Computed values

HSE06 on r2SCAN geometries run on amorphous In-Ga-Zn oxide (In:Ga:Zn = 1:2:1), In atom (neighbours O at 2.18, 2.19, 2.19, 2.22, 2.23 and 2.23 Å; nearest metal Ga at 3.12 Å; 3.92 Å from the defect) at an O vacancy holding one H (charge 0; as H on metal; the missing O was bonded to 1 In and 2 Ga; nearest metals In at 1.5 Å, Ga at 1.8 Å, Zn at 2.3 Å, Ga at 2.8 Å and Zn at 3.7 Å) (remark: not checked against measurements; a learned potential made the glass; this method's Ga and In couplings were 30 to 70% too small in two measured radicals; the isotropic part lacks core polarization; this form is never the stable one in HSE06) finished: ¹¹⁵In isotropic hyperfine coupling constant = -27.8 MHz, principal hyperfine parameter A_ii of ¹¹⁵In (smallest in magnitude) = -27.6 MHz, principal value of A(¹¹⁵In) with the second-largest magnitude = -27.7 MHz, principal value of A(¹¹⁵In) with the largest magnitude = -28.2 MHz
LAK on r2SCAN geometries run on InGaZnO4 in the amorphous state, In atom (neighbours O at 2.04, 2.08, 2.14, 2.15 and 2.31 Å; nearest metal Ga at 2.97 Å; 2.53 Å from the defect) at an O vacancy holding two H (charge +1; as two H on metals; the missing O was bonded to 2 In, 1 Ga and 1 Zn; nearest metals Ga at 2.1 Å, In at 2.2 Å, Zn at 2.3 Å, In at 2.5 Å and Zn at 3.2 Å) (remark: a learned potential made the glass; the structure isn't a minimum in HSE06; the isotropic part lacks core polarization; this form is never the stable one in HSE06) finished: ¹¹⁵In isotropic hyperfine coupling constant = -54.4 MHz, principal hyperfine parameter A_ii of ¹¹⁵In (smallest in magnitude) = -52.7 MHz, principal value of A(¹¹⁵In) with the second-largest magnitude = -53.6 MHz, principal value of A(¹¹⁵In) with the largest magnitude = -56.9 MHz
HSE06 on r2SCAN geometries run on non-crystalline In–Ga–Zn oxide with [In]:[Ga]:[Zn] = 1:1:2, In atom (neighbours O at 2.10, 2.16, 2.17, 2.18, 2.23 and 2.30 Å; nearest metal Zn at 3.11 Å; 3.36 Å from the defect) at interstitial H (charge 0; as H on metal; nearest metals Zn at 1.7 Å, In at 1.8 Å, Zn at 2.7 Å, Ga at 3.3 Å and In at 3.4 Å) (remark: a learned potential made the glass; the structure isn't a minimum in HSE06; this method's Ga and In couplings were 30 to 70% too small in two measured radicals; the isotropic part lacks core polarization; this form is never the stable one in HSE06) finished: ¹¹⁵In isotropic hyperfine coupling constant = -94.4 MHz, principal hyperfine parameter A_ii of ¹¹⁵In (smallest in magnitude) = -93.0 MHz, principal value of A(¹¹⁵In) with the second-largest magnitude = -94.0 MHz, principal value of A(¹¹⁵In) with the largest magnitude = -96.1 MHz
HSE06 on r2SCAN geometries run on non-crystalline In–Ga–Zn oxide with [In]:[Ga]:[Zn] = 2:1:2, In atom (neighbours O at 2.05, 2.07, 2.16 and 2.23 Å; nearest metal Zn at 2.98 Å; 2.13 Å from the defect) with the most spin in its sphere at an O vacancy (charge +1; the missing O was bonded to 1 In, 1 Ga and 1 Zn; nearest metals In at 2.1 Å, Zn at 2.2 Å, Ga at 2.5 Å, Zn at 3.4 Å and Zn at 3.5 Å) (remark: not checked against measurements; a learned potential made the glass; it may ionize in a larger cell; this method's Ga and In couplings were 30 to 70% too small in two measured radicals; the isotropic part lacks core polarization; this form is never the stable one in HSE06) finished: ¹¹⁵In isotropic hyperfine coupling constant = 3209 MHz, principal hyperfine parameter A_ii of ¹¹⁵In (smallest in magnitude) = 3122 MHz, principal value of A(¹¹⁵In) with the second-largest magnitude = 3125 MHz, principal value of A(¹¹⁵In) with the largest magnitude = 3381 MHz